* Pd adatom on bare InP(110): r2SCAN+rVV10 (remark: the adatom is metastable, as it's lower once it enters or rearranges the surface; it lies within the top layers, so is no ordinary adatom) shortest adatom–P bond length at the global-minimum site 2.36 Å, perpendicular height over the clean surface's highest atom, in the most favorable site -0.53 Å, Bader charge at the most stable site -0.23 e, absolute value of the Hirshfeld-projected spin moment on the adatom, most stable site 0.00 μB